| crystal | space group | case | theory | result | measured |
|---|---|---|---|---|---|
| LaF3 | P63/mmc | -2% uniaxial strain along [0001] | DFT-PBEsol | length of lattice vector a 4.141 Å; length of lattice vector c 7.136 Å; density ρ 6.140 g/cm3; average nearest-neighbour interatomic distance 2.365 Å; shortest bond length from F to its first coordination sphere 2.357 Å; maximum first-shell F–neighbour separation r_max 2.680 Å | unstrained LaF3 (P-3c1): density 5.962 g/cm³ (single crystal, 208 K); unstrained LaF3 (P63/mmc): a = 4.149 Å (290 K, Z=2 subcell) |
| Sc5GeTe4 | I4/m | - | DFT (r2SCAN) | length of lattice vector a 9.249 Å; length of lattice vector c 5.802 Å; density ρ 5.405 g/cm3; average nearest-neighbour interatomic distance 2.780 Å; shortest bond length from Sc to its first coordination sphere 2.644 Å; maximum first-shell Sc–neighbour separation r_max 3.129 Å | - |